Computed values

When AlBrI₂(ads) on Al₃Ta(110) with Al termination is calculated with rev-vdW-DF2, the ΔE_ZPE,ads is 0.01 eV, the net adsorbate charge (Bader partitioning of the electron density) is -0.96 e, the adsorption-induced work function shift Δφ for a surface area of 1.4 nm² per adsorbate is 0.34 eV and the harmonic ν_max of the adsorbate is 293 cm^-1. When cyclo[CH(SiCl₃)CHCHCHCH] adsorbed on δ-phase Ni₂Si(100) with Ni termination (axes b < a < c) is calculated with detailed balance with unit sticking on rev-vdW-DF2 (remark: this method missed its lab check on binding energies), the desorption rate constant at 200 °C, log10(k/s⁻¹) is -4.0, the desorption rate constant at 300 °C, log10(k/s⁻¹) is 0.0 and the desorption rate constant at 400 °C, log10(k/s⁻¹) is 2.7. We ran DLPNO-CCSD(T)/CBS//B3LYP-D4 plus ωB97M-V/SMD solvation on the Si–H oxidation reaction of Si(OH)₃-H with the HO₂⁻ ion in aqueous solution (3 additional explicit water molecules, 1 M etchant, stepwise oxidation) (remark: this method missed its lab check) and found that its ΔG‡ at 25 °C (maximum rise in G from the reactants or any prior minimum) is 49.0 kJ/mol and its log10 of the per-bond transition state theory rate in s⁻¹ at 25 °C in 1 M etchant is 4.2. When oxygen atoms inserted at random interstitial positions in palladium silicide (P6̄2m, no. 189) (c = 12.2/100 per lattice site) is calculated with PBEsol (remark: from only two cells; the lattice partly rebuilt itself on relaxing; a cell changed shape, which a film might not allow), the closest O···O contact is 2.68 angstrom, the smallest separation between any oxygen atom and its nearest silicon neighbour is 1.64 angstrom, the smallest separation between any oxygen atom and its nearest palladium neighbour is 2.12 angstrom, the closest Si···Si contact is 2.91 angstrom, the smallest separation between any silicon atom and its nearest palladium neighbour is 2.24 angstrom and the closest Pd···Pd contact is 2.60 angstrom. When gaseous SiF(NH3) (name: amminefluorosilicon) is calculated with ωB97X-D3(BJ), the zero-point energy is 1.107 eV, the lowest harmonic frequency is 58 cm^-1 and the ω_max (harmonic) is 3614 cm^-1. We ran LAK with a full core hole on r²SCAN geometries on an O atom (neighbours Zn at 1.87 Å (which has 4 O), Zn at 1.98 Å (5 O), In at 2.08 Å (6 O), In at 2.22 Å (6 O)) in amorphous InGaZnO4 (cooled at 270 K/ps) (defect-free, quenched sample 3, 1 eV broadening, energy scale calibrated to ZnO's measured peak) (remark: such values missed their lab check; a learned potential made the glass) and found that its O K-edge absorption onset at a cross section of 0.25 Mb is 532.20 eV, its centre of gravity of the oxygen K-edge X-ray absorption spectrum over 528–548 eV is 538.74 eV, its O K-edge NEXAFS peak position (1st of 2) is 534.6 eV and its O K-edge XAS peak position (peak 2 of 2) is 538.2 eV. When the loss of H⁻ from GeHI₂ on gas-phase electron attachment to leave neutral GeI₂ is calculated with PBE0-D3(BJ)//ωB97X-D3(BJ) (remark: not checked against measurements), the 0 K thermochemical limit for the reaction is 0.90 eV. We ran PBE0-D3(BJ)//ωB97X-D3(BJ) on the gas-phase dissociative electron attachment e⁻ + PdCl2(PMe3) → PdCl(PMe3)⁻ + Cl (remark: not checked against measurements) and found that its 0 K thermochemical limit for the reaction is 1.15 eV.